DFT results

Q: What does PBE+D3(BJ) give for a 2D sheet of P-AuBr (4-layer-thick film)?
A: The mean electron effective mass is 0.62 m_e.

Task: estimate the r2SCAN result for Na2Ag3Cl5 in C2/m.
Answer: mean electron effective mass 0.34 m_e

Task: estimate the r2SCAN result for BaPbSr2Sn4O12 in I4/mmm.
Answer: mean electron effective mass 0.24 m_e

Task: estimate the PBE result for Al4GeO8 in C2/m.
Answer: mean electron effective mass 0.41 m_e

Task: estimate the PBE+D3(BJ) result for a 2D sheet of 1T-SnSSe (1-layer slab).
Answer: mean electron effective mass 0.35 m_e

Task: estimate the LDA result for ordered Sn0.75Si0.25S2 in C2/m.
Answer: mean electron effective mass 0.37 m_e

Task: estimate the PBEsol result for MgZnCdO3 in Cm.
Answer: mean electron effective mass 0.17 m_e

Q: What does RPBE give for CeZr3O8 in Pm-3m (remark: doubtful)?
A: The mean electron effective mass is 8.12 m_e.

Task: estimate the r2SCAN result for InScAl2O6 in Cm.
Answer: mean electron effective mass 0.41 m_e

Q: What does PBEsol give for ordered Na0.5Li0.5YSe2 in C2/m (remark: doubtful)?
A: The mean electron effective mass is 0.46 m_e.

Q: What does rVV10 give for ordered InSe0.5S0.5 in R3m?
A: The mean electron effective mass is 0.08 m_e.

Task: estimate the PBEsol result for TlInHfZrO6 in Cm.
Answer: mean electron effective mass 0.77 m_e